gamma-C2S (Pnma)
functional: GGA-PBEsol
calculated smallest valence-to-conduction band gap at the same k-point: 4.395 eV

zinc germanium diarsenide (ZnGeAs2) (P-4m2)
functional: HSE
remark: doubtful
calculated smallest valence-to-conduction band gap at the same k-point: 0.303 eV
measured: ZnGeAs2 (chalcopyrite, I-42d): band gap 1.15 eV (at Γ)

Ba2LaTaS6 (R-3)
functional: evGW@r2SCAN
calculated smallest valence-to-conduction band gap at the same k-point: 2.527 eV

CaZnOTe (P6_3mc), lattice fixed to that of SrZnOTe
functional: DD-RSH-CAM
calculated smallest valence-to-conduction band gap at the same k-point: 2.774 eV

NaBaIrH6 (F-43m)
functional: DD-RSH-CAM
calculated smallest valence-to-conduction band gap at the same k-point: 6.111 eV

In4AlAs4Sb (R3m), +0.75% shear strain between [1-100] and [11-20]
functional: HISS
calculated smallest valence-to-conduction band gap at the same k-point: 0.907 eV
energy relative to the unstrained structure: 0.185 meV atom⁻¹
shear stress component: 0.282 GPa

NaIrS2 (P-3m1)
functional: HSE
calculated smallest valence-to-conduction band gap at the same k-point: 2.390 eV

SbSe2S3F (P1), lattice fixed to that of AsSe2S3F
functional: LDA
calculated smallest valence-to-conduction band gap at the same k-point: 0.995 eV